## CuS7SiY3 in P6_3, No. 173
r2SCAN results
bulk modulus B_0: 73 GPa

## Al8CrIr2 in Immm, No. 71
r2SCAN results
bulk modulus B_0: 145 GPa

## ordered Cs0.5Li0.5Cl in C2/c, No. 15
r2SCAN+rVV10 results
bulk modulus B_0: 18 GPa

## Mg3PdAg2 in P-3m1
r2SCAN results
bulk modulus B_0: 80 GPa